Calculated properties

When HfFeNiSi2 in I-4m2 (-1.6% uniaxial strain along [001]) is calculated with r2SCAN, the mean strain normal to the load axis is 0.474 %.
When trigonal Ti6O in P-31m, no. 162 (uniaxial strain ∥ [11-20]: +1%) is calculated with r2SCAN, the mean strain normal to the load axis is -0.305 %.